D022 VAl$_{3}$, Bi dopant on an Al site (site 1 of 2), 1/27 substitution by r2SCAN+SOC (remark: doubtful: it includes the strain energy of another functional's geometry) -> ΔE_sub 3.56 eV
L12 Ni3Ge (Pm-3m), Be substituting for Ge, 1 in 8 by DFT-PBEsol -> ΔE_sub 0.81 eV
Ag2SrBaTe2F2 (P4mm, No. 99), Y_Sr defect, sublattice concentration 1/4 by DFT-HSE06 (remark: doubtful: it includes the strain energy of another functional's geometry) -> ΔE_sub 1.92 eV
ZnCd7Te8 (P3m1, No. 156), As_Te defect (site 3 of 8), sublattice concentration 1/24 by GAM (remark: doubtful: it includes the strain energy of another functional's geometry) -> ΔE_sub 1.65 eV
GaW3 (Pm-3n, No. 223), Al_Ga defect, sublattice concentration 1/8 by DFT-r2SCAN -> ΔE_sub -0.56 eV
Cu2Pd6Ge (C2/m, No. 12), Bi_Ge defect, sublattice concentration 1/4 by PET-OMat-S (machine-learned potential) -> ΔE_sub 0.99 eV
Ba2CuO3 (Immm), Sc substituting for Cu, 1 in 5 by PET-OMat-S (machine-learned potential) -> ΔE_sub -4.63 eV
Zn6STe5 (Pm, No. 6), Cu_Zn defect (site 5 of 6), sublattice concentration 1/12 by DFT-r2SCAN -> ΔE_sub 1.21 eV
Zr2Hf3CN4 (I4/mmm, No. 139), Bi_Zr defect, sublattice concentration 1/10 by DFT-PBEsol -> ΔE_sub 7.30 eV
TiCoGe (P31m), Pd substituting for Ge (next to 3 Co and 6 Ti), 1 in 9 by DFT (LDA) (remark: doubtful: it includes the strain energy of another functional's geometry) -> ΔE_sub 2.24 eV
ZnTe (P6_422, No. 181), Pt_Zn defect, sublattice concentration 1/12 by SevenNet-l3i5 (machine-learned potential) -> ΔE_sub 0.79 eV
MgHfPd2 (P63/mmc), Au substituting for Pd, 1 in 16 by SCAN+rVV10 (remark: doubtful: it includes the strain energy of another functional's geometry) -> ΔE_sub -0.05 eV
Hg5S2Te3 (I-4m2), I substituting for S, 1 in 10 by MACE-MPA-0 (machine-learned potential) -> ΔE_sub -0.57 eV
SnTiSe4 (P-3m1, No. 164), Hf_Sn defect, sublattice concentration 1/8 by DFT-r2SCAN (remark: doubtful: it includes the strain energy of another functional's geometry) -> ΔE_sub -2.89 eV
Ga2Zr5Sb (Fmmm, No. 69), Ge_Sb defect, sublattice concentration 1/4 by BEEF-vdW -> ΔE_sub 0.23 eV
Cu3Au-type Cu3Pt, Pb_Cu defect, sublattice concentration 1/24 by r2SCAN+SOC (remark: doubtful: it includes the strain energy of another functional's geometry) -> ΔE_sub 0.75 eV
CsCl-type CoSi, vanadium on the Co site, sublattice concentration 1/16 by DFT-PBEsol -> ΔE_sub 0.23 eV
GaRhVTi (F-43m, No. 216), Ru_Rh defect, sublattice concentration 1/8 by DFT-r2SCAN -> ΔE_sub 0.54 eV
In2ScN3 (Cc, No. 9), Pb_In defect (site 2 of 2), sublattice concentration 1/12 by r2SCAN+rVV10 -> ΔE_sub 2.24 eV
Ga2Ru3Mg3B (P31m, No. 157), Hg_Ga defect, sublattice concentration 1/6 by DFT (LDA) (remark: doubtful: it includes the strain energy of another functional's geometry) -> ΔE_sub 0.99 eV
HfTa2Nb2C5 (R-3m), W substituting for Ta, 1 in 8 by SevenNet-l3i5 (machine-learned potential) -> ΔE_sub 1.64 eV
trirutile VTa2O6, Co_Ta defect, sublattice concentration 1/8 by DFT-r2SCAN (remark: not the ground state) -> ΔE_sub 3.74 eV
TlLi2I3 (P-4m2, No. 115), Cd_Tl defect, sublattice concentration 1/4 by DFT-PBEsol -> ΔE_sub 1.59 eV
Ga2Pd3Ba (P6/mmm, No. 191), Au_Pd defect, sublattice concentration 1/18 by vdW-DF3-opt2 (remark: doubtful: it includes the strain energy of another functional's geometry) -> ΔE_sub 0.71 eV